Ru4Al3B2 in P4/mmm, n-type carriers by HSE06 with spin–orbit coupling => Seebeck coefficient at 300 K and a carrier concentration of 1e+21 cm⁻³ -1 uV/K
Sr4BiAsO in I4mm, n-type carriers by HSE06 with spin–orbit coupling => Seebeck coefficient at 300 K and a carrier concentration of 1e+18 cm⁻³ -346 uV/K, Seebeck coefficient at 300 K and a carrier concentration of 1e+19 cm⁻³ -164 uV/K, Seebeck coefficient at 300 K and a carrier concentration of 1e+20 cm⁻³ -55 uV/K
Na3InCl6 in P-31c, n-type carriers by r2SCAN with spin–orbit coupling => Seebeck coefficient at 300 K and a carrier concentration of 1e+21 cm⁻³ -16 uV/K
Ca4Ti3O10 in Pbca, electrons by hybrid DFT (HSE06) => Seebeck coefficient at 300 K and a carrier concentration of 1e+18 cm⁻³ -555 uV/K, Seebeck coefficient at 300 K and a carrier concentration of 1e+19 cm⁻³ -358 uV/K, Seebeck coefficient at 300 K and a carrier concentration of 1e+20 cm⁻³ -175 uV/K, Seebeck coefficient at 300 K and a carrier concentration of 1e+21 cm⁻³ -38 uV/K
Y3Pd2Si3 in Cmcm, electrons by r2SCAN with spin–orbit coupling (remark: The undoped crystal's own electrons and holes change the coefficient by 10 μV/K or more up to 10²¹ per cm³ at 300 K, up to 10²¹ at 600 K and up to 10²¹ at 900 K, and the second set's often at heavier doping and lower temperature too. Those values, of which some even have their sign reversed, hang on the overlap, and on giving electrons and holes the same relaxation time. HSE06 gives these bands no gap) => Seebeck coefficient at 300 K and a carrier concentration of 1e+21 cm⁻³ 4 uV/K
Ba3Cd2Sb4 in C2/m, n-type carriers by r2SCAN with spin–orbit coupling (remark: The undoped crystal's own electrons and holes change the coefficient by 10 μV/K or more up to 10²⁰ per cm³ at 300 K, up to 10²⁰ at 600 K and up to 10²⁰ at 900 K, and the second set's often at heavier doping and lower temperature too. Those values hang on the overlap, and on giving electrons and holes the same relaxation time. r2SCAN can close a real gap. HSE06 gives these bands no gap) => Seebeck coefficient at 300 K and a carrier concentration of 1e+18 cm⁻³ -8 uV/K, Seebeck coefficient at 300 K and a carrier concentration of 1e+20 cm⁻³ -25 uV/K
LuCuS2 in P3m1, p-type carriers by HSE06 with spin–orbit coupling => Seebeck coefficient at 300 K and a carrier concentration of 1e+18 cm⁻³ 550 uV/K, Seebeck coefficient at 300 K and a carrier concentration of 1e+19 cm⁻³ 356 uV/K, Seebeck coefficient at 300 K and a carrier concentration of 1e+20 cm⁻³ 187 uV/K, Seebeck coefficient at 300 K and a carrier concentration of 1e+21 cm⁻³ 58 uV/K
CaIn2P2 in R-3m, electrons by HSE06 with spin–orbit coupling => Seebeck coefficient at 300 K and a carrier concentration of 1e+18 cm⁻³ -417 uV/K, Seebeck coefficient at 300 K and a carrier concentration of 1e+19 cm⁻³ -226 uV/K
Ca3(BO3)P in P6_3/mmc, p-type carriers by HSE06 with spin–orbit coupling => Seebeck coefficient at 300 K and a carrier concentration of 1e+18 cm⁻³ 769 uV/K, Seebeck coefficient at 300 K and a carrier concentration of 1e+19 cm⁻³ 571 uV/K, Seebeck coefficient at 300 K and a carrier concentration of 1e+20 cm⁻³ 376 uV/K, Seebeck coefficient at 300 K and a carrier concentration of 1e+21 cm⁻³ 186 uV/K
Y2Se2S in Cmcm, p-type carriers by r2SCAN with spin–orbit coupling (remark: The undoped crystal's own electrons and holes change the coefficient by 10 μV/K or more up to 10¹⁸ per cm³ at 900 K, and the second set's often at heavier doping and lower temperature too. Those values hang on the gap, and on giving electrons and holes the same relaxation time. r2SCAN usually makes a gap too narrow. HSE06 gives these bands a gap of 1.27 eV) => Seebeck coefficient at 300 K and a carrier concentration of 1e+21 cm⁻³ 25 uV/K
Li3IrH6 in Pnma, p-type carriers by HSE06 with spin–orbit coupling => Seebeck coefficient at 300 K and a carrier concentration of 1e+21 cm⁻³ 93 uV/K
Y3Rh9Sn3Si2 in P-62m, holes by r2SCAN with spin–orbit coupling (remark: The undoped crystal's own electrons and holes change the coefficient by 10 μV/K or more up to 10²¹ per cm³ at 300 K, up to 10²¹ at 600 K and up to 10²¹ at 900 K, and the second set's often at heavier doping and lower temperature too. Those values, of which some even have their sign reversed, hang on the overlap, and on giving electrons and holes the same relaxation time. HSE06 gives these bands no gap) => Seebeck coefficient at 300 K and a carrier concentration of 1e+18 cm⁻³ -6 uV/K, Seebeck coefficient at 300 K and a carrier concentration of 1e+19 cm⁻³ -6 uV/K, Seebeck coefficient at 300 K and a carrier concentration of 1e+21 cm⁻³ 6 uV/K
Cu3AsO4 in I-42m, p-type carriers by HSE06 with spin–orbit coupling => Seebeck coefficient at 300 K and a carrier concentration of 1e+18 cm⁻³ 735 uV/K, Seebeck coefficient at 300 K and a carrier concentration of 1e+19 cm⁻³ 545 uV/K, Seebeck coefficient at 300 K and a carrier concentration of 1e+20 cm⁻³ 350 uV/K, Seebeck coefficient at 300 K and a carrier concentration of 1e+21 cm⁻³ 178 uV/K
Bi2Te3 in C2/m, electrons by r2SCAN with spin–orbit coupling (remark: The undoped crystal's own electrons and holes change the coefficient by 10 μV/K or more up to 10¹⁹ per cm³ at 300 K, up to 10¹⁹ at 600 K and up to 10²⁰ at 900 K, and the second set's often at heavier doping and lower temperature too. Those values hang on the gap, and on giving electrons and holes the same relaxation time. r2SCAN usually makes a gap too narrow. HSE06 gives these bands a gap of 0.13 eV) => Seebeck coefficient at 300 K and a carrier concentration of 1e+21 cm⁻³ -19 uV/K
KH4F5 in I4_1/a, p-type carriers by HSE06 with spin–orbit coupling (remark: The holes are so heavy that they may hop rather than move in bands, which the calculation assumes) => Seebeck coefficient at 300 K and a carrier concentration of 1e+18 cm⁻³ 904 uV/K, Seebeck coefficient at 300 K and a carrier concentration of 1e+19 cm⁻³ 706 uV/K, Seebeck coefficient at 300 K and a carrier concentration of 1e+20 cm⁻³ 507 uV/K, Seebeck coefficient at 300 K and a carrier concentration of 1e+21 cm⁻³ 309 uV/K
η-TiNi3 in P6_3/mmc, n-type carriers by r2SCAN with spin–orbit coupling (remark: The undoped crystal's own electrons and holes change the coefficient by 10 μV/K or more up to 10²¹ per cm³ at 300 K, up to 10²¹ at 600 K and up to 10²¹ at 900 K, and the second set's often at heavier doping and lower temperature too. Those values, of which some even have their sign reversed, hang on the overlap, and on giving electrons and holes the same relaxation time) => Seebeck coefficient at 300 K and a carrier concentration of 1e+20 cm⁻³ -3 uV/K, Seebeck coefficient at 300 K and a carrier concentration of 1e+21 cm⁻³ -3 uV/K
ZrCuSiP in P4/nmm, n-type carriers by r2SCAN with spin–orbit coupling (remark: The undoped crystal's own electrons and holes change the coefficient by 10 μV/K or more up to 10²¹ per cm³ at 300 K, up to 10²¹ at 600 K and up to 10²¹ at 900 K, and the second set's often at heavier doping and lower temperature too. Those values hang on the overlap, and on giving electrons and holes the same relaxation time. r2SCAN can close a real gap. HSE06 gives these bands no gap) => Seebeck coefficient at 300 K and a carrier concentration of 1e+20 cm⁻³ -6 uV/K
Li2BaCd2Ge2 in R-3m, p-type carriers by HSE06 with spin–orbit coupling => Seebeck coefficient at 300 K and a carrier concentration of 1e+21 cm⁻³ -5 uV/K
Ba5Ta2O9(O2) in C2/c, p-type carriers by HSE06 with spin–orbit coupling => Seebeck coefficient at 300 K and a carrier concentration of 1e+18 cm⁻³ 660 uV/K, Seebeck coefficient at 300 K and a carrier concentration of 1e+19 cm⁻³ 462 uV/K, Seebeck coefficient at 300 K and a carrier concentration of 1e+20 cm⁻³ 264 uV/K, Seebeck coefficient at 300 K and a carrier concentration of 1e+21 cm⁻³ 73 uV/K
SrCuScS3 in Cmcm, p-type carriers by HSE06 with spin–orbit coupling => Seebeck coefficient at 300 K and a carrier concentration of 1e+18 cm⁻³ 479 uV/K, Seebeck coefficient at 300 K and a carrier concentration of 1e+19 cm⁻³ 288 uV/K, Seebeck coefficient at 300 K and a carrier concentration of 1e+20 cm⁻³ 139 uV/K, Seebeck coefficient at 300 K and a carrier concentration of 1e+21 cm⁻³ 55 uV/K
Bi3AsSe3 in P2_1/m, p-type carriers by r2SCAN with spin–orbit coupling (remark: The undoped crystal's own electrons and holes change the coefficient by 10 μV/K or more up to 10¹⁹ per cm³ at 300 K, up to 10²⁰ at 600 K and up to 10²⁰ at 900 K, and the second set's often at heavier doping and lower temperature too. Those values, of which some even have their sign reversed, hang on the gap, and on giving electrons and holes the same relaxation time. r2SCAN usually makes a gap too narrow. HSE06 gives these bands a gap of 0.04 eV) => Seebeck coefficient at 300 K and a carrier concentration of 1e+21 cm⁻³ 48 uV/K
ZnMoO4 in C2/c, p-type carriers by HSE06 with spin–orbit coupling => Seebeck coefficient at 300 K and a carrier concentration of 1e+18 cm⁻³ 649 uV/K, Seebeck coefficient at 300 K and a carrier concentration of 1e+19 cm⁻³ 451 uV/K, Seebeck coefficient at 300 K and a carrier concentration of 1e+20 cm⁻³ 259 uV/K, Seebeck coefficient at 300 K and a carrier concentration of 1e+21 cm⁻³ 113 uV/K
cubic double perovskite Ba2YBiO6, p-type carriers by HSE06 with spin–orbit coupling => Seebeck coefficient at 300 K and a carrier concentration of 1e+18 cm⁻³ 753 uV/K, Seebeck coefficient at 300 K and a carrier concentration of 1e+19 cm⁻³ 554 uV/K, Seebeck coefficient at 300 K and a carrier concentration of 1e+20 cm⁻³ 358 uV/K, Seebeck coefficient at 300 K and a carrier concentration of 1e+21 cm⁻³ 172 uV/K
LiLaP4O12 in C2/c, n-type carriers by HSE06 with spin–orbit coupling => Seebeck coefficient at 300 K and a carrier concentration of 1e+18 cm⁻³ -415 uV/K, Seebeck coefficient at 300 K and a carrier concentration of 1e+19 cm⁻³ -223 uV/K, Seebeck coefficient at 300 K and a carrier concentration of 1e+20 cm⁻³ -74 uV/K, Seebeck coefficient at 300 K and a carrier concentration of 1e+21 cm⁻³ -2 uV/K
HgCd2O3 in Imm2, holes by HSE06 with spin–orbit coupling => Seebeck coefficient at 300 K and a carrier concentration of 1e+18 cm⁻³ 582 uV/K, Seebeck coefficient at 300 K and a carrier concentration of 1e+19 cm⁻³ 410 uV/K, Seebeck coefficient at 300 K and a carrier concentration of 1e+20 cm⁻³ 237 uV/K, Seebeck coefficient at 300 K and a carrier concentration of 1e+21 cm⁻³ 102 uV/K
beta-K2Te2 in P6_3/mmc, n-type carriers by r2SCAN with spin–orbit coupling (remark: The undoped crystal's own electrons and holes change the coefficient by 10 μV/K or more up to 10¹⁸ per cm³ at 900 K, and the second set's often at heavier doping and lower temperature too. Those values hang on the gap, and on giving electrons and holes the same relaxation time. r2SCAN usually makes a gap too narrow. HSE06 gives these bands a gap of 1.19 eV) => Seebeck coefficient at 300 K and a carrier concentration of 1e+21 cm⁻³ -34 uV/K
ordered Ba0.5Sr1.5Si in Pmc2_1, p-type carriers by r2SCAN with spin–orbit coupling (remark: The undoped crystal's own electrons and holes change the coefficient by 10 μV/K or more up to 10¹⁹ per cm³ at 600 K and up to 10²⁰ at 900 K, and the second set's often at heavier doping and lower temperature too. Those values, of which some even have their sign reversed, hang on the gap, and on giving electrons and holes the same relaxation time. r2SCAN usually makes a gap too narrow. HSE06 gives these bands a gap of 0.56 eV) => Seebeck coefficient at 300 K and a carrier concentration of 1e+21 cm⁻³ 48 uV/K
Ga2S3 in R-3m, p-type carriers by HSE06 with spin–orbit coupling => Seebeck coefficient at 300 K and a carrier concentration of 1e+18 cm⁻³ 668 uV/K, Seebeck coefficient at 300 K and a carrier concentration of 1e+19 cm⁻³ 470 uV/K, Seebeck coefficient at 300 K and a carrier concentration of 1e+20 cm⁻³ 273 uV/K, Seebeck coefficient at 300 K and a carrier concentration of 1e+21 cm⁻³ 102 uV/K
BaCaGaF7 in P2/c, n-type carriers by HSE06 with spin–orbit coupling => Seebeck coefficient at 300 K and a carrier concentration of 1e+18 cm⁻³ -416 uV/K, Seebeck coefficient at 300 K and a carrier concentration of 1e+19 cm⁻³ -225 uV/K, Seebeck coefficient at 300 K and a carrier concentration of 1e+20 cm⁻³ -75 uV/K
Sr2CaSe3 in P-3m1, p-type carriers by HSE06 with spin–orbit coupling => Seebeck coefficient at 300 K and a carrier concentration of 1e+21 cm⁻³ 33 uV/K
trigonal GeSb4Te7, p-type carriers by r2SCAN with spin–orbit coupling (remark: The undoped crystal's own electrons and holes change the coefficient by 10 μV/K or more up to 10¹⁸ per cm³ at 300 K, up to 10¹⁹ at 600 K and up to 10²⁰ at 900 K, and the second set's often at heavier doping and lower temperature too. Those values hang on the gap, and on giving electrons and holes the same relaxation time. r2SCAN usually makes a gap too narrow. HSE06 gives these bands a gap of 0.10 eV) => Seebeck coefficient at 300 K and a carrier concentration of 1e+21 cm⁻³ 9 uV/K
CaSnO3 in R-3, p-type carriers by HSE06 with spin–orbit coupling => Seebeck coefficient at 300 K and a carrier concentration of 1e+18 cm⁻³ 838 uV/K, Seebeck coefficient at 300 K and a carrier concentration of 1e+19 cm⁻³ 640 uV/K, Seebeck coefficient at 300 K and a carrier concentration of 1e+20 cm⁻³ 442 uV/K, Seebeck coefficient at 300 K and a carrier concentration of 1e+21 cm⁻³ 246 uV/K